Calculated properties

compound & symmetry & system & theory & remark & result \\
\hline
alpha-gallium nitride & - & B at the Ga position neighboring Mn at the Ga position, charge 0, spin 2, about C1 symmetry, nucleus: Ga with 4 N at 1.94 to 1.96 Å, 3.24 Å from the atom with the most spin & DFT-HSE06 & the isotropic part lacks core polarization & Fermi contact term for ⁶⁹Ga 14.3 MHz; dipolar hyperfine coupling T(⁶⁹Ga) (A∥ = A$_{iso}$ + 2T) 1.15 MHz \\
aminated (001) surface of monoclinic HfO$_{2}$ with 3.8 bridging NH$_{2}$ and 3.8 bridging OH groups per nm² & - & O atom (bonded to C, and to Hf of the surface; accepting an H bond from N) of intact adsorbed HCOOH, coverage = 0.95/nm2 & PBEsol ΔSCF on r²SCAN+rVV10 geometries & not checked against measurements; the surface is metastable, as it has a lower form; at best metastable, as a reacted form is lower; less sure, as electrons probably drifted into a level that the hole pulls down & E$_{B}$(O 1s) − E$_{B}$(O 1s, O bonded to C in HCOOH gas) -1.21 eV \\
α-alumina & R$\bar{3}$c & Sc at the Al position, ground-state structure at each charge state q & DD-r²SCAN & not checked against measurements & (0/-) charge transition level above the VBM 8.78 eV; pressure coefficient of the (0/-1) charge transition level with respect to the valence band edge 18 meV/GPa; d(E$_{C}$ − E$_{T}$)/dp, 0/-1 level 32 meV/GPa \\
InAl$_{3}$P$_{4}$ & P$\bar{4}$3m & H interstitial defect, ordered alloy, at the chemical-potential limit that minimizes the defect formation energy, μ_H = -0.71 eV referenced to the element & r²SCAN with HSE06 band edges & a lower state may be missing; not checked against measurements & defect formation energy of the +1 charge state for E$_{F}$ at the valence band edge 0.80 eV; defect formation energy of the 0 charge state for E$_{F}$ at the valence band edge 2.72 eV; defect formation energy of the -1 charge state for E$_{F}$ at the valence band edge 3.54 eV; defect formation enthalpy with the Fermi energy at midgap 2.00 eV \\
copper (Cu) & Fm$\bar{3}$m & (100) cleavage through a layer of substitutional Mg on Cu sites, 3.92 Mg atoms/nm² (1 per 4 primitive surface cells), charge-neutral supercell, cleaved between atomic layers 1.79 Å apart & r²SCAN+rVV10 on r²SCAN geometries & the same calculation in r2SCAN missed its lab check & change in relaxed cleavage energy per magnesium atom (energy of segregation from the crystal to the cleaved surface, negative means embrittlement) -0.82 eV; relative change in relaxed cleavage energy compared with the pristine crystal -12.6 % \\
bilayer of H-MoSeTe (Se-Mo-Te from the bottom) sliding from AbA BcB to AbA CaC stacking & - & stacking notation starts at the bottom, capitals mark anions & rev-vdW-DF2 & not checked against measurements; sensitive to the choice of valence shells & interlayer binding energy (in AbA BcB stacking) 23.60 meV/Å²; sliding energy barrier from AbA BcB stacking 24.42 meV per unit cell; sliding barrier per area (out of AbA BcB stacking) 2.427 meV/Å²; energy barrier for sliding out of AbA CaC stacking 15.11 meV per unit cell; peak interlayer shear stress (out of AbA BcB stacking) 594 MPa \\
amorphous In-Ga-Zn oxide (In:Ga:Zn = 1:1:4) & - & O atom (neighbours Ga at 1.82 Å (which has 4 O), Zn at 1.98 Å (4 O), Zn at 1.99 Å (4 O); 2.93 Å from the defect) at an O vacancy with one H 3.8 Å away (charge -1; as H on metal; the missing O was bonded to 1 In, 1 Ga and 2 Zn; the metals nearest to the vacant site are Zn at 1.6 Å, In at 1.6 Å, Zn at 2.1 Å, Zn at 2.4 Å and Ga at 2.9 Å) & LAK on r²SCAN geometries & such values missed their lab check; a learned potential made the glass; it may ionize in a larger cell; metals trap two of the electrons, and in HSE06 such forms are almost never as stable as charge +1; the sign means little, as η is near 1 & ¹⁷O quadrupolar coupling constant C_Q -3.37 MHz; asymmetry parameter η of the electric field gradient tensor 0.94 \\
vanadium carbide (VC) & Fm$\bar{3}$m & one O atom captured by the C monovacancy, vacancy creation plus O insertion beside 6 V, H$_{2}$O dissociating to supply O and give off H$_{2}$, removed C at the pure element's chemical potential & DFT-r2SCAN & not checked against measurements; run without spin, though r2SCAN would give the crystal moments & dissolution energy neglecting zero-point vibrations -0.91 eV; heat of solution with zero-point correction -1.15 eV \\
polar orthorhombic (Pca21) Hf0.75Zr0.25O2 with Ba on 6.25% of the cation sites and compensating vacancies on 3.12% of the O sites & - & stress-free, one quasi-random Hf23Zr7Ba2O62 cell, uniform polarization reversal with oxygen crossing the cation planes, through Pbcm & r²SCAN+rVV10 & this method missed its lab check; real films switch at far lower fields & intrinsic coercive field from the maximum slope of the switching path, forward 17.2 MV/cm; intrinsic E$_{c}$ from the steepest slope of the path (backward) 17.0 MV/cm \\
amorphous HfSiO$_{4}$ network & - & reaction Si-O + CH3OH → Si-OCH3 + H-O of one molecule with one Si-O bond, for one 1.63 Å bond taken as typical, with O (linking 1 Si and 1 Hf at 137°) displaced from the attacked Si (4-fold coordinated by O) & rev-vdW-DF2 on r²SCAN+rVV10 geometries & not checked against measurements; a learned potential made the glass; other bonds change too; the search is unsure in glasses with a metal & energy of the pre-reaction complex relative to the gas-phase molecule and the bare glass 0.32 eV \\
niobium disilicide (NbSi$_{2}$) & P6$_{2}$22 & freestanding (0001) thin film (t = 1.1 nm), 5-layer slab & RPBE on rescaled r²SCAN geometries & - & DOS at E$_{F}$ 0.995 states/(eV atom) \\
rutile titanium dioxide & P4$_{2}$/mnm & Ir at the Ti position, total spin moment of 0 μB in the -1 charge state and 1 μB in the -2 charge state & DD-r²SCAN & depends on the cell's size; such values missed their lab check & vertical defect-to-conduction-band transition energy, initial charge -2 1.16 eV \\